First-principles data

In the lab, undoped BaCu2SnSe4 (orthorhombic, Ama2) shows a band gap of 1.72 eV. According to PBEsol, lead substituting for tin (PbSn) in BaCu2SnSe4 (CBTSe) (Ama2, No. 40) (1/4 substitution) has a calculated widest gap near the Fermi level of 0.423 eV and a calculated gap between filled and empty levels of 0.208 eV. At the SG4 level, the (110) surface of Au5Ag2 (C2/c) (9.3 Å film) shows a work function of 4.90 eV. At the r2SCAN-L level, the (10-10) surface of Hf3Zr3GaBi2 (P-62m) (19.7 Å film) shows a work function of 3.63 eV. At the PBEsol level, Ag2RhCl6 (R-3) shows a density of states within about 0.4 eV of the Fermi level of 0.879 states/eV per atom. At the SG4 level, S substituting for P in La2Pd5P2 (P4/mmm) (1 in 8) (remark: doubtful: it includes the strain energy of another functional's geometry) shows a substitution energy of 0.77 eV. According to PET-MAD-S 1.6 (machine-learned potential), Ti3N (10-10) (R-3c, No. 167) (5.9 Å thick) has a surface energy of 2.61 J/m2. According to PBEsol, tantalum substituting for antimony (TaSb) (6-fold site) in Sb4Te3 (R-3m, No. 166) (1/16 substitution) (remark: doubtful: the moment doesn't fit the electron count, so bands are partly filled on this k-mesh) has a net spin moment of the cell of 1.562 μB and a largest spin moment on one atom of 0.833 μB. According to HSE06, Sc4InSnC2 (11-20) (P-6m2, No. 187) (8.3 Å thick) has a calculated band gap of 0.00 eV. At the PBEsol level, Fe2Co5Ge (Pbam) (remark: without LO-TO splitting) shows a highest zone-center phonon frequency of 309 cm-1. According to SCAN+rVV10, Ca2LaIr (110) (Pnma, No. 62) (8.9 Å thick) (remark: doubtful: it includes the strain energy of another functional's geometry) has a surface energy of 0.71 J/m2. At the PBEsol level, cobalt substituting for zinc (CoZn) (site 2 of 3) in tetragonal zinc phosphide (1/24 substitution) (remark: doubtful: the moment doesn't fit the electron count, so bands are partly filled on this k-mesh) shows a net spin moment of the cell of 1.889 μB and a largest spin moment on one atom of 1.220 μB. According to PBEsol, a film with its surfaces parallel to the (110) planes of CeC2 (cerium dicarbide) (thickness ≈ 10 Å, La substituted for the outermost Ce) has a work function of 2.71 eV. According to AM05, H substituting for N (next to 5 Sc and 1 Ti) in Sc3TiN4 (Cmmm) (1 in 16) has a density of states within about 0.4 eV of the Fermi level of 0.237 states/eV per atom. According to r2SCAN, MgHf4In5 (101) (P4/mmm, No. 123) (6.1 Å thick) has a surface energy of 1.46 J/m2. According to SG4, Ir8SiO15 (R3, No. 146) (dopants on nearby sites) has a density of states within about 0.4 eV of the Fermi level of 0.581 states/eV per atom. At the PET-OMat-S (machine-learned potential) level, Y6Bi3TeSe2 (C2/m, No. 12) shows a formation energy of -1.24 eV/atom.